DFT results

Mn substituting for Si at the coincidence interface of C54 TiSi2(001) with Si-terminated 3C-SiC(111), most stable site, one solute atom per 0.59 nm², matched at 3:7 surface cells, rotated by 10.7°, SiC strained by 1.6% and 1%, with a the shortest axis and c the longest; r²SCAN (remark: an idealized interface, with no sites tried inside the SiC); shortest Mn-Si distance from the solute 2.32 Å; shortest Mn-Ti distance from the solute 2.50 Å; Bader charge of the Mn solute 0.02 e; Hirshfeld magnetic moment of the Mn solute 1.84 μB; Voronoi volume of the Mn solute 13.8 Å³
substitutional Mn on W sites at the WSi2(110)/TiN(111) interface (tetragonal WSi2, Ti-terminated TiN), most stable site, one solute atom per 0.71 nm², matched at 4:9 surface cells, rotated by 0.2°, TiN strained by 1.2% and 0.4%; r²SCAN (remark: an idealized interface, with no sites tried inside the TiN); shortest Mn-Si distance from the solute 2.41 Å; shortest Mn-Ti distance from the solute 2.53 Å; shortest Mn-W distance from the solute 3.09 Å; Bader charge of the Mn solute 0.02 e; Hirshfeld magnetic moment of the Mn solute 2.01 μB; Voronoi volume of the Mn solute 13.1 Å³